First-principles data

## InCsS2 [I-4m2]
MACE-MPA-0 (machine-learned potential) results
shear modulus (Hill average): 14.66 GPa
Young's modulus (Hill average): 37.17 GPa
elastic constant C11: 63.56 GPa
elastic constant C12: 3.69 GPa
elastic constant C13: 14.51 GPa
elastic constant C33: 47.57 GPa

## InOs2Ta [Fm-3m]
MACE-MPA-0 (machine-learned potential) results
shear modulus (Hill average): 94.52 GPa
Young's modulus (Hill average): 253.7 GPa
elastic constant C11: 337.8 GPa
elastic constant C12: 232.6 GPa
elastic constant C44: 139.9 GPa
Poisson's ratio (Hill average): 0.342

## CaSr7N4 [R3m]
PET-MAD-S 1.6 (machine-learned potential) results
shear modulus (Hill average): 11.04 GPa
Young's modulus (Hill average): 29.25 GPa
elastic constant C11: 75.88 GPa
elastic constant C12: 20.73 GPa
elastic constant C13: 12.04 GPa
elastic constant C33: 32.24 GPa

## Cd2CaCs2Te4 [C2/m]
PET-MAD-S 1.6 (machine-learned potential) results
shear modulus (Hill average): 12.62 GPa
Young's modulus (Hill average): 31.29 GPa
Poisson's ratio (Hill average): 0.240
longitudinal speed of sound in a polycrystal: 2.715 km/s
transverse speed of sound in a polycrystal: 1.588 km/s
elastic Debye temperature: 155.4 K